Computed values

La2O3(0001) (hexagonal, hydroxylated, 10.0 OH/nm²), surface O atom (bonded to H and 2 La, and to Si of the adsorbate; donating an H bond to O; 0.2 Å above the adsorbate-free surface's top heavy atom) beside the adsorbed product of the step O-H* + Si2Cl6 → O-Si(SiCl3)Cl2* + HCl (SiCl3 = trichlorosilyl), adsorbed at a surface density of 0.83 × 10¹⁴ per cm² / r2SCAN on r2SCAN+rVV10 geometries (remark: one of several forms of this termination; the surface is metastable, as it has a lower form; the product may have lower forms) / net Bader charge of the oxygen atom in the ground state -1.48 e
OH* decomposition into H* + O* on aluminum/rhodium-terminated RhAl(110) with 8.9 O per nm² already adsorbed, supercell area of 1.01 nm² / r2SCAN+rVV10//rev-vdW-DF2 (remark: the same calculation in rev-vdW-DF2 missed its lab check on clean surfaces' barriers; the barrier may be too high, as the path starts above the reactants' lowest state; the surface itself rearranges; the layer rearranges into a higher form than its reference, and a lower one may exist; may include a further rebuilding of the surface) / ΔETS relative to the clean surface (gas-phase reference for both) 0.46 eV
MgAl2O4 spinel, P in an interstitial position / DD-RSH-CAM (remark: a lower state may be missing; the guest may have taken a host atom's site; an unsure finite-size correction; the host's gap may be too wide; this method missed its lab check) / (5+/3+) CTL above the VBM 4.39 eV / (5+/3+) CTL below the CBM 4.85 eV
monoclinic HfO2 (space group P21/c), Lu on Hf's site next to S on O's site, charge 0, spin 1/2, on the O site with 3 Hf at a mean 2.08 Å, about C1 symmetry, nucleus: O with 2 Hf at 2.02 to 2.08 Å and 1 Lu at 2.17 Å, 3.06 Å from the atom with the most spin / HSE06 (remark: this charge is never the stable one) / ¹⁷O Fermi contact term -6.06 MHz / ¹⁷O anisotropic hfi parameter (A∥ − a)/2 -3.11 MHz / ¹⁷O NQCC -1.25 MHz / quadrupolar asymmetry parameter ηQ 0.52 / site spin magnetisation (Voronoi-cell integration) 0.021 electrons / net s-electron spin within the atom's projector augmented-wave sphere 0.001 electrons
Al(N(CH3)2)2Cl* on D0₂₃-ZrAl3(110) (Al-terminated) / RPBE//rev-vdW-DF2 (remark: the same calculation in rev-vdW-DF2 missed its lab check on binding energies) / Gibbs free energy change on adsorption (harmonic) at 200 °C and 10 Pa 0.08 eV / Gibbs free energy change on adsorption (harmonic) at 300 °C and 10 Pa 0.40 eV / Gibbs free energy change on adsorption (harmonic) at 400 °C and 10 Pa 0.71 eV
tetragonal MoSi2 (space group I4/mmm), O in an interstitial position, p(H2O) = p(H2) = 1 bar, assuming no compound formation / r2SCAN (remark: not checked against measurements) / common logarithm of the equilibrium O-to-host atom ratio in solid solution at 100 °C -49.3 / common logarithm of the equilibrium O-to-host atom ratio in solid solution at 400 °C -28.3 / common logarithm of the equilibrium O-to-host atom ratio in solid solution at 800 °C -18.4
gas-phase ion-pair formation e⁻ + C5Me5H → C5Me5⁺ + H⁻ + e⁻, parent molecule: pentamethylcyclopentadiene / CCSD(T)//ωB97X-D3(BJ) (remark: not checked against measurements) / thermodynamic threshold energy at 0 K 9.63 eV
cubic NiSi2 (space group Fm-3m), Al substitutional on Ni / PBEsol on r2SCAN geometries (remark: not checked against measurements) / heat of solution of aluminum (references: bulk Al and bulk Ni) 3.00 eV
amorphous HfO2 on monolayer WSe2, Hf atom (bonded to 6 O at 2.04 to 2.29 Å; 3.4 Å from the defect's centre; 5.1 Å into the amorphous HfO2 from the interface) at interstitial H (charge +1; 6.7 Å into the amorphous HfO2 from the interface) in a stack / r2SCAN ΔSCF on HSE06+D3(BJ) geometries (remark: atoms' shifts narrowly missed their lab check; one small model of the interface; includes a wider rearrangement of the stack; the frozen core made Hf's shifts 21% too large in test molecules) / core-level shift (CLS) of Hf 4f from its mean binding energy inside the pristine (defect-free) amorphous HfO2 0.55 eV
interstitial H atom near the interface of a Si2N2O layer on Si(001), amorphous Si2N2O layer, 4.5 Å away from interface 2, bonded to 1 nitrogen atom(s) when the charge is +1 and 1 when it is -1 / TASK (remark: one site in one model; one charge is only metastable; its rebonding leaves an atom further out short of a bond; the H stays a proton, with its electrons on the stack's own atoms; its depth differs with its charge; the same calculation in HSE06 missed its lab check) / Et − Ev (+1/-1), Si 1.48 eV / Et − Ev (0/-1), Si -0.97 eV
amorphous In-Ga-Zn oxide (In:Ga:Zn = 1:1:2), O atom (bonded to 2 In and 2 Zn at 1.90 to 2.24 Å), defect-free, quenched sample 8 / r2SCAN (remark: such values missed their lab check; a learned potential made the glass) / C_Q(¹⁷O) 2.48 MHz / ηQ 0.07
α-cristobalite SiO2(101) with 4.9 Q³ silanols/nm², C atom (in a molecule with no bond to the surface; bonded to H and 2 C; one of 5 alike) of intact adsorbed SiPh(OMe)3, adsorbed at a surface density of 0.61 × 10¹⁴ per cm² / PBEsol ΔSCF on r2SCAN+rVV10 geometries (remark: not checked against measurements) / core-level C 1s binding-energy shift (relative to C bonded to H and 2 C in gaseous SiPh(OMe)3, a mean over 5 such atoms) 0.78 eV
tetragonal IrO2 (space group P4_2/mnm), Zr substitutional on Ir / r2SCAN / Bader charge on Zr 2.70 e / magnetic moment on the Zr atom 0 μB / relaxation volume 6.7 Å³ / minimum Zr-O distance 2.04 Å
reaction Cu(hfac)(vtms)(g) + 2 Al(CH3)3(g) → CuAl2(s) + vtms(g) + 11/16 CF2CCHCCF(g) + 63/16 CH3F(g) + 2 CO(g) + 13/8 CH4(g), hfac: hexafluoroacetylacetonate, vtms: vinyltrimethylsilane, SiC5H12 / ωB97M(2) with measured sublimation enthalpies and rev-vdW-DF2's formation energy of the solid (remark: the same calculation in ωB97M-V missed its lab check) / enthalpy of reaction at 298 K 4.37 eV
CHOH on O-precovered Ru(0001) (5.9 O/nm²), supercell area of 1.02 nm² / rev-vdW-DF2 (remark: this method missed its lab check on clean surfaces; an adsorbed state may be short-lived) / adsorption energy difference from the bare surface (positive if weaker) 0.03 eV
wurtzite GaN (space group P6_3mc), pair made of a Sc substitutional on Ga and a Ga monovacancy, -1 charge state, spin-1, near-Cs symmetry / DD-PBE0 on HSE06 geometries / total spin population on the Ga atoms -0.02 electrons / total spin population on the N atoms 2.02 electrons / total spin population on the Sc atoms 0.00 electrons